First-principles data

tetragonal ordered AlSb0.5As0.5 [P-4m2], interstitial Cl, atomically ordered alloy | r2SCAN+rVV10 with HSE06 band edges (remark: a lower state may be missing) | highest stable charge q 1 e | minimum stable charge q_min -1 e
cubic ordered AlSb0.75As0.25 [P-43m], Cu on the Al site, atomically ordered alloy | DD-RSH-CAM (remark: this method missed its lab check) | highest stable charge q 0.00 e | minimum stable charge q_min -2 e
normal spinel magnesium aluminate, P on the Al site | HSE06 (remark: a further charge may be stable) | highest stable charge q 2 e | minimum stable charge q_min 0.00 e
GaAl3P4 [P-43m], As on Al's site, an ordered alloy | HSE06 | highest stable charge q 2 e | minimum stable charge q_min 0.00 e
cubic ordered Ga0.75Al0.25P [P-43m], Ge on the P site, atomically ordered alloy | HSE06 (remark: not checked against measurements) | highest stable charge q 1 e | minimum stable charge q_min -1 e
C-type lanthana, interstitial Ti | HSE06 (remark: a lower state may be missing; a further charge may be stable; this method missed its lab check) | highest stable charge q 4 e | minimum stable charge q_min 0.00 e
ScAl7N8 [Cm], Au on Al's site, an ordered alloy, on the 2a site with 4 N neighbours at a mean 1.91 Å | r2SCAN with HSE06 band edges (remark: the carriers may be the host's own; a charge may not be stable) | highest stable charge q 2 e
triclinic ordered GeSe0.75S0.25 [P-1], Sn on the S site, atomically ordered alloy | r2SCAN+rVV10 with HSE06 band edges (remark: a further charge may be stable; a charge may not be stable) | highest stable charge q 4 e
rutile (titanium dioxide), Al on the Ti site | HSE06 (remark: not checked against measurements) | highest stable charge q 1 e | minimum stable charge q_min -1 e
ZrSiO4 [I41/amd], B on Zr's site | DD-RSH-CAM (remark: this method missed its lab check) | highest stable charge q 3 e | minimum stable charge q_min -1 e
stibnite Sb2S3 [Pnma], W on Sb's site, on the 4c site with 5 S neighbours at a mean 2.70 Å | DD-RSH-CAM | highest stable charge q 3 e
1T-HfS2 [P-3m1], Ca on Hf's site | r2SCAN+rVV10 with HSE06 band edges (remark: a further charge may be stable) | highest stable charge q -1 e | minimum stable charge q_min -2 e
cubic cadmium sulphide [F-43m], K on the Cd site | DD-RSH-CAM (remark: this method missed its lab check) | highest stable charge q 2 e | minimum stable charge q_min -1 e
Al7BN8 [Cm], Fe on B's site, an ordered alloy | DD-RSH-CAM (remark: this method missed its lab check) | highest stable charge q 1 e
luzonite-type Ga0.75Al0.25As, Pb on the Ga site, atomically ordered alloy | r2SCAN with HSE06 band edges (remark: this method missed its lab check) | highest stable charge q 1 e
wurtzite cadmium selenide [P63mc], K on the Cd site | r2SCAN+rVV10 with HSE06 band edges (remark: a further charge may be stable; this method missed its lab check) | highest stable charge q 0.00 e | minimum stable charge q_min -1 e
orthorhombic ordered Mg0.5Zn0.5O [Pmc21], Ir on the Zn site, atomically ordered alloy | DD-RSH-CAM (remark: a further charge may be stable) | highest stable charge q 3 e | minimum stable charge q_min -1 e
InAlP2 [P-4m2], Bi on In's site | DD-RSH-CAM (remark: a further charge may be stable) | highest stable charge q 2 e | minimum stable charge q_min 0.00 e
cubic ordered Mg0.75Cd0.25Te [P-43m], Cr on the Cd site, atomically ordered alloy | HSE06 (remark: this method missed its lab check) | highest stable charge q 1 e | minimum stable charge q_min -1 e
C [Fd-3m], I on C's site | HSE06 | highest stable charge q 3 e | minimum stable charge q_min -1 e
cubic ordered In0.25Al0.75P [P-43m], I on the P site, atomically ordered alloy | r2SCAN with HSE06 band edges (remark: a further charge may be stable) | highest stable charge q 2 e | minimum stable charge q_min 0.00 e
cubic ordered In0.75Al0.25As [P-43m], Nb on the In site, atomically ordered alloy | r2SCAN+rVV10 with HSE06 band edges (remark: a further charge may be stable; a charge may not be stable) | highest stable charge q 2 e
rhombohedral Bi2Se3 [R-3m], Ir on Bi's site | r2SCAN+rVV10 with HSE06 band edges (remark: a charge may not be stable; this method missed its lab check) | highest stable charge q 1 e | minimum stable charge q_min 0.00 e
indium antimonide (InSb), Cd on the In site | r2SCAN+rVV10 with HSE06 band edges (remark: this method missed its lab check) | highest stable charge q 0.00 e | minimum stable charge q_min -1 e
cubic ordered In0.25Al0.75As [P-43m], Fe on the In site, atomically ordered alloy | DD-RSH-CAM (remark: this method missed its lab check) | highest stable charge q 0.00 e | minimum stable charge q_min -1 e
Ga7AlAs8 [F-43m], Pd on Al's site, an ordered alloy | r2SCAN with HSE06 band edges (remark: a further charge may be stable) | highest stable charge q 0.00 e
rutile GeO2 [P42/mnm], Cd on Ge's site | DD-RSH-CAM (remark: a further charge may be stable) | highest stable charge q 0.00 e | minimum stable charge q_min -2 e
alpha-tellurium dioxide, Ca on the Te site | r2SCAN with HSE06 band edges (remark: a further charge may be stable) | highest stable charge q 0.00 e | minimum stable charge q_min -2 e